optB88-vdW//rev-vdW-DF2 gives *Al(CH₃)₂Br → *Al(CH₃)₂ + *Br over Mo(111) (remark: this method puts whole depositions too far uphill) a reaction energy with each species adsorbed separately of -0.24 eV.

rev-vdW-DF2 predicts that *CCN → *C2 + *N over Ru(0001) (remark: not checked against measurements) has a reaction energy with each species adsorbed separately of -0.94 eV.

rev-vdW-DF2//r²SCAN+rVV10 gives the reaction O-H* + Hf(MeCp)2Me(OMe) → O-Hf(MeCp)2Me* + MeOH (Hf(MeCp)2Me(OMe) = methoxo(methyl)bis(methylcyclopentadienyl)hafnium) at a full inhibitor layer of (dimethylamino)trimethylsilane (bound by SiMe3(NMe2) + H* → SiC3H9* + C2H7N; 2.8 per nm²), less one molecule per cell, on amorphous SiO₂ with 4.1 OH/nm² (in-plane cell area 1.45 nm²) (remark: not checked against measurements; one patch of a glass that a learned potential made; the slab has a lower form) a reaction energy to the adsorbed products, relative to the separated reactants of -0.16 eV.